| formula | case | method | result |
|---|---|---|---|
| gaseous ReH4 | name: rhenium tetrahydride | ωB97M-V//ωB97X-D3(BJ) | Re 5d AO contribution to the excess-electron MO (optimized anion) 50 %; H 1s AO contribution to the excess-electron MO (optimized anion) 45 %; excess-electron MO fraction outside the free atoms' occupied AO shells (optimized anion) 5 %; RMS orbital radius of the additional electron in the relaxed negative ion 1.7 Å |
| gaseous ReO2F2 | name: difluorodioxorhenium | ωB97M-V//ωB97X-D3(BJ) | Re 5d AO contribution to the excess-electron MO (optimized anion) 61 %; Re 6s AO contribution to the excess-electron MO (optimized anion) 20 %; O 2p AO contribution to the excess-electron MO (optimized anion) 10 %; F 2p AO contribution to the excess-electron MO (optimized anion) 8 %; RMS orbital radius of the additional electron in the relaxed negative ion 1.4 Å |
| gaseous ReO3F | name: fluorotrioxorhenium | ωB97M-V//ωB97X-D3(BJ) | Re 5d AO contribution to the excess-electron MO (optimized anion) 46 %; O 2p AO contribution to the excess-electron MO (optimized anion) 33 %; Re 6s AO contribution to the excess-electron MO (optimized anion) 12 %; F 2p AO contribution to the excess-electron MO (optimized anion) 6 %; RMS orbital radius of the additional electron in the relaxed negative ion 1.6 Å |
| gaseous ReO2(OH) | name: hydroxodioxorhenium | ωB97M-V//ωB97X-D3(BJ) | Re 5d AO contribution to the excess-electron MO (optimized anion) 71 %; O 2p AO contribution to the excess-electron MO (optimized anion) 20 %; RMS orbital radius of the additional electron in the relaxed negative ion 1.4 Å |